Computed values

| formula | space group | system | functional | lattice thermal conductivity along the a axis [W/(m·K)] | lattice contribution to the b-axis thermal conductivity [W/(m·K)] | c-axis phonon thermal conductivity kph [W/(m·K)] |
|---|---|---|---|---|---|---|
| VBr₃ | No. 2 | 300 K | r2SCAN+U+rVV10 | 3.0 | 2.8 | 1.2 |
| Ti₃SeCl₇ | No. 143 | 300 K | r2SCAN+U+rVV10 | 4.0 | 4.0 | 0.99 |